First-principles data

With r2SCAN+rVV10, we obtain for the band of the antisymmetric deformation of CH3 bonded to O (6 modes per cell) at the reacting site after the step O-H* + Si(nPr)(OMe)3 → O-Si(OMe)3* + C3H8 on α-cristobalite SiO2(101) with 4.9 single silanols per nm² (1.6 nm² cell) (remark: such values missed their lab check in r2SCAN+rVV10; the product may have lower forms) an intensity-weighted ⟨ν̃_harm⟩ of 1488 cm-1 and a vibrational wavenumber in the harmonic approximation with hydrogen exchanged for deuterium of 1072 cm-1.